DFT results

r²SCAN ΔSCF predicts that an Al dopant on a B site adjacent to a C dopant on a N site in h-BN (P6₃/mmc) (at the measured lattice, charge +1, atom: B with 2 N at 1.42 to 1.45 Å and 1 C at 1.50 Å, 1.5 Å from the defect) (remark: such values missed their lab check, which had only other elements) has a B 1s binding energy shift with respect to the pristine bulk of 0.14 eV, an initial-state contribution to the B 1s core-level shift relative to the perfect crystal of 0.52 eV and a ΔEB(B 1s) due to final-state effects (vs. the pristine host) of -0.38 eV.